## TlCoFeF6 in P-1
r2SCAN+U shifted to the HSE06 gap results
long-wavelength refractive index: 1.63
high-frequency dielectric constant: 2.66
optical constant n at 589 nm: 1.67
Δn (long-wavelength limit): 0.014
optical birefringence at 589 nm: 0.019
Abbe number Vd: 21

## Np(BH4)3 in Fm-3c
r2SCAN shifted to the HSE06 gap results
long-wavelength refractive index: 1.64
high-frequency dielectric constant: 2.69
optical constant n at 589 nm: 1.68
Abbe number Vd: 21
direct-transition absorption onset at α = 1 × 10⁴ cm⁻¹: 3.55 eV
computed offset of the absorption onset above the band gap: 0.07 eV

## NSe2 in P1
r2SCAN+rVV10 shifted to the HSE06 gap results
long-wavelength refractive index: 2.35
high-frequency dielectric constant: 5.52
optical constant n at 589 nm: 2.63
Δn (long-wavelength limit): 0.645
optical birefringence at 589 nm: 0.955
direct-transition absorption onset at α = 1 × 10⁴ cm⁻¹: 1.80 eV

## Tl2MgMnO6 in R3
r2SCAN shifted to the HSE06 gap results
long-wavelength refractive index: 2.46
high-frequency dielectric constant: 6.05
optical constant n at 589 nm: 2.65
Δn (long-wavelength limit): 0.169
optical birefringence at 589 nm: 0.190
direct-transition absorption onset at α = 1 × 10⁴ cm⁻¹: 2.74 eV

## RbBe2UCl8 in R-3
r2SCAN+U shifted to the HSE06 gap results
long-wavelength refractive index: 1.73
high-frequency dielectric constant: 2.98
optical constant n at 589 nm: 1.76
Δn (long-wavelength limit): 0.010
optical birefringence at 589 nm: 0.012
Abbe number Vd: 28

## C7H4BClF3KO in P21/c
r2SCAN+rVV10 shifted to the HSE06 gap results
long-wavelength refractive index: 1.67
high-frequency dielectric constant: 2.79
optical constant n at 589 nm: 1.71
Δn (long-wavelength limit): 0.288
optical birefringence at 589 nm: 0.328
Abbe number Vd: 23

## C8H7N3S2 in P212121
r2SCAN+rVV10 shifted to the HSE06 gap results
long-wavelength refractive index: 2.12
high-frequency dielectric constant: 4.48
optical constant n at 589 nm: 2.31
Δn (long-wavelength limit): 0.401
optical birefringence at 589 nm: 0.574
Abbe number Vd: 5.6

## SrBiMnFeO6 in R3
r2SCAN+U shifted to the HSE06 gap results
long-wavelength refractive index: 2.56
high-frequency dielectric constant: 6.58
optical constant n at 589 nm: 2.80
Δn (long-wavelength limit): 0.019
optical birefringence at 589 nm: 0.016
direct-transition absorption onset at α = 1 × 10⁴ cm⁻¹: 2.69 eV

## Ba2CaBi2 in P-3m1
r2SCAN+rVV10 shifted to the HSE06 gap results
long-wavelength refractive index: 3.32
high-frequency dielectric constant: 11.1
optical constant n at 589 nm: 3.83
Δn (long-wavelength limit): 0.035
optical birefringence at 589 nm: 0.266
direct-transition absorption onset at α = 1 × 10⁴ cm⁻¹: 1.10 eV

## C12H12N4 in P21/c
r2SCAN+rVV10 shifted to the HSE06 gap results
long-wavelength refractive index: 1.79
high-frequency dielectric constant: 3.21
optical constant n at 589 nm: 1.84
Δn (long-wavelength limit): 0.192
optical birefringence at 589 nm: 0.210
Abbe number Vd: 23

## Mg4MnTe4S in I-4
r2SCAN+rVV10 shifted to the HSE06 gap results
long-wavelength refractive index: 2.25
high-frequency dielectric constant: 5.08
optical constant n at 589 nm: 2.38
Δn (long-wavelength limit): 0.003
optical birefringence at 589 nm: 0.006
Abbe number Vd: 13

## CuMg30MnO32 in P4/mmm
r2SCAN+U shifted to the HSE06 gap results
long-wavelength refractive index: 1.78
high-frequency dielectric constant: 3.18
optical constant n at 589 nm: 2.08
Δn (long-wavelength limit): 0.251
optical birefringence at 589 nm: 0.937
direct-transition absorption onset at α = 1 × 10⁴ cm⁻¹: 2.26 eV

## silicon phosphide (SiP) in C2/m
r2SCAN+rVV10 shifted to the HSE06 gap results
long-wavelength refractive index: 3.00
high-frequency dielectric constant: 9.01
optical constant n at 589 nm: 3.31
Δn (long-wavelength limit): 0.214
optical birefringence at 589 nm: 0.242
direct-transition absorption onset at α = 1 × 10⁴ cm⁻¹: 2.31 eV

## CdPtCl6 in P-31c
r2SCAN+rVV10 shifted to the HSE06 gap results
long-wavelength refractive index: 2.05
high-frequency dielectric constant: 4.22
optical constant n at 589 nm: 2.14
Δn (long-wavelength limit): 0.016
optical birefringence at 589 nm: 0.014
Abbe number Vd: 15

## Cm2CF2 in P-3m1
r2SCAN shifted to the HSE06 gap results
long-wavelength refractive index: 2.70
high-frequency dielectric constant: 7.28
optical constant n at 589 nm: 3.35
Δn (long-wavelength limit): 0.276
optical birefringence at 589 nm: 0.674
direct-transition absorption onset at α = 1 × 10⁴ cm⁻¹: 1.75 eV

## Sr(OH)Cl·4H2O in P-1
r2SCAN+rVV10 shifted to the HSE06 gap results
long-wavelength refractive index: 1.55
high-frequency dielectric constant: 2.42
optical constant n at 589 nm: 1.57
Δn (long-wavelength limit): 0.018
optical birefringence at 589 nm: 0.019
Abbe number Vd: 63

## Na2(OH)F in P21/m
r2SCAN+rVV10 shifted to the HSE06 gap results
long-wavelength refractive index: 1.41
high-frequency dielectric constant: 1.98
optical constant n at 589 nm: 1.41
Δn (long-wavelength limit): 0.026
optical birefringence at 589 nm: 0.025
Abbe number Vd: 67

## CsBeCrS3 in Cmcm
r2SCAN shifted to the HSE06 gap results
long-wavelength refractive index: 2.36
high-frequency dielectric constant: 5.55
optical constant n at 589 nm: 2.61
Δn (long-wavelength limit): 0.207
optical birefringence at 589 nm: 0.430
direct-transition absorption onset at α = 1 × 10⁴ cm⁻¹: 2.44 eV

## Rb3KBr4 in Cmmm
r2SCAN+rVV10 shifted to the HSE06 gap results
long-wavelength refractive index: 1.60
high-frequency dielectric constant: 2.57
optical constant n at 589 nm: 1.63
Δn (long-wavelength limit): 0.000
optical birefringence at 589 nm: 0.000
Abbe number Vd: 39

## NH4B3O5 in C2/c
r2SCAN shifted to the HSE06 gap results
long-wavelength refractive index: 1.59
high-frequency dielectric constant: 2.53
optical constant n at 589 nm: 1.60
Δn (long-wavelength limit): 0.070
optical birefringence at 589 nm: 0.071
Abbe number Vd: 95

## FrK4H5 in C2/m
r2SCAN+rVV10 shifted to the HSE06 gap results
long-wavelength refractive index: 1.65
high-frequency dielectric constant: 2.73
optical constant n at 589 nm: 1.70
Δn (long-wavelength limit): 0.005
optical birefringence at 589 nm: 0.007
Abbe number Vd: 16

## Rb2Nd2PaS6 in C2/m
r2SCAN+rVV10 shifted to the HSE06 gap results
long-wavelength refractive index: 2.12
high-frequency dielectric constant: 4.48
optical constant n at 589 nm: 2.38
Δn (long-wavelength limit): 0.196
optical birefringence at 589 nm: 0.609
direct-transition absorption onset at α = 1 × 10⁴ cm⁻¹: 1.93 eV

## Cs2(OH)Br in P21/m
r2SCAN+rVV10 shifted to the HSE06 gap results
long-wavelength refractive index: 1.63
high-frequency dielectric constant: 2.66
optical constant n at 589 nm: 1.65
Δn (long-wavelength limit): 0.009
optical birefringence at 589 nm: 0.009
Abbe number Vd: 43

## KCuTiS3 in P21/m
r2SCAN shifted to the HSE06 gap results
long-wavelength refractive index: 2.82
high-frequency dielectric constant: 7.98
optical constant n at 589 nm: 3.39
Δn (long-wavelength limit): 0.636
optical birefringence at 589 nm: 1.298
direct-transition absorption onset at α = 1 × 10⁴ cm⁻¹: 1.13 eV

## NaSbSeS in R3m
r2SCAN shifted to the HSE06 gap results
long-wavelength refractive index: 3.23
high-frequency dielectric constant: 10.4
optical constant n at 589 nm: 4.06
Δn (long-wavelength limit): 0.361
optical birefringence at 589 nm: 0.979
direct-transition absorption onset at α = 1 × 10⁴ cm⁻¹: 1.87 eV

## K3Dy2YO6 in C2/m
r2SCAN shifted to the HSE06 gap results
long-wavelength refractive index: 1.80
high-frequency dielectric constant: 3.25
optical constant n at 589 nm: 1.83
Δn (long-wavelength limit): 0.070
optical birefringence at 589 nm: 0.076
Abbe number Vd: 43

## K3NpTi2Te6 in C2/m
r2SCAN+rVV10 shifted to the HSE06 gap results
long-wavelength refractive index: 2.90
high-frequency dielectric constant: 8.43
optical constant n at 589 nm: 2.16
Δn (long-wavelength limit): 0.902
optical birefringence at 589 nm: 0.763
direct-transition absorption onset at α = 1 × 10⁴ cm⁻¹: 1.33 eV

## (NO2)OsF6 in Cmmm
r2SCAN+rVV10 shifted to the HSE06 gap results
long-wavelength refractive index: 1.66
high-frequency dielectric constant: 2.75
optical constant n at 589 nm: 1.68
Δn (long-wavelength limit): 0.249
optical birefringence at 589 nm: 0.264
Abbe number Vd: 35

## LiLaF4 in I41/a
r2SCAN shifted to the HSE06 gap results
long-wavelength refractive index: 1.49
high-frequency dielectric constant: 2.21
optical constant n at 589 nm: 1.49
Δn (long-wavelength limit): 0.020
optical birefringence at 589 nm: 0.021
Abbe number Vd: 100

## K3Na3MgCl8 in R-3m
r2SCAN+rVV10 shifted to the HSE06 gap results
long-wavelength refractive index: 1.57
high-frequency dielectric constant: 2.45
optical constant n at 589 nm: 1.58
Δn (long-wavelength limit): 0.007
optical birefringence at 589 nm: 0.007
Abbe number Vd: 51

## C13H10FNO in P21
r2SCAN+rVV10 shifted to the HSE06 gap results
long-wavelength refractive index: 1.83
high-frequency dielectric constant: 3.35
optical constant n at 589 nm: 1.90
Δn (long-wavelength limit): 0.246
optical birefringence at 589 nm: 0.270
Abbe number Vd: 16

## Ca2GaTaO6 in P21/c
r2SCAN shifted to the HSE06 gap results
long-wavelength refractive index: 1.99
high-frequency dielectric constant: 3.96
optical constant n at 589 nm: 2.03
Δn (long-wavelength limit): 0.013
optical birefringence at 589 nm: 0.013
Abbe number Vd: 40